Within DFT (PBEsol), Po1 S1 Sn4 Te2 [Fmm2] is found to have a volume of 31 Å³ per atom.
ordered Al0.5Ga0.5 [C2/m] (2:2 superlattice) was studied in PET-MAD-S 1.6 (machine-learned potential) (remark: doubtful: it relaxed to a cell whose proportions differ from the given one's by over 8%), where its volume equals 17 Å³ per atom.
H1 Nb1 S1 Se1 [R3m] (1:1 superlattice) was studied in rev-vdW-DF2, where its volume equals 16 Å³ per atom.
Within DFT (PBEsol), Co4 Fe1 Ga2 Zn1 [P4/mmm] is found to have a volume of 11 Å³ per atom.
Within DFT-LDA, LiSePS [Pm] is found to have a volume of 18 Å³ per atom.
Within DFT-LDA, TaTi [P4/nmm] (2 + 2 superlattice) is found to have a volume of 17 Å³ per atom.
Within DFT (PBEsol), Al1 Cu1 Pd2 [Pmma] (2:2 superlattice) is found to have a volume of 13 Å³ per atom.
Within r2SCAN meta-GGA, Ag1 Cu2 [Cmcm] is found to have a volume of 13 Å³ per atom.